Simulation summary

iron(III) antimonate (I41md), +2.4% biaxial strain in the (001) plane by HSE03 → net moment 0.00 μB/atom
HfMnO4 (P21/c) by r2SCANh → net moment 0.00 μB/atom
Li2ZnTi3O8 (P213), -0.8% biaxial strain in the (001) plane by PBEsol (remark: without LO-TO splitting) → top optical phonon 717 cm-1
C7H4NiO2S7 (C2/c) by r2SCAN → hole mass (harmonic mean over directions) 3.969 m_e
Sc4Pt2PdCu (R-3m) by PET-OMat-S (machine-learned potential) (remark: without LO-TO splitting) → top optical phonon 242 cm-1
La4Ta2O11 (P-1) by HSE06 → theoretical band gap 4.74 eV
C16H28CuN2O2 (C2/c), -0.75% biaxial strain in the (100) plane by PBEsol+SOC → largest spin moment on one atom 0.520 μB, largest orbital moment on one atom, in size 0.084 μB
V3Zn2 (I4/mmm), +1% uniaxial strain along [110] by PBEsol → volume 13.0 Å³/atom
Fe13Ge3 (Pm-3m), -1.5% uniaxial strain along [110] by HSEsol → net moment 2.29 μB/atom
Sb4N6Se (Pnnm) by r2SCAN (remark: doubtful) → lattice constant a 6.657 Å
VMn3Se6 (R-3) by PBEsol+DMFT → largest lasting moment of a d shell in the paramagnet 4.064 μB, largest instantaneous moment of a d shell 4.167 μB
VCuCd2 (P4/mmm), on the lattice of VCuGa2 by PBEsol (remark: doubtful: a control may not isolate what it is meant to, or may not be quite as described) → bulk modulus 284 GPa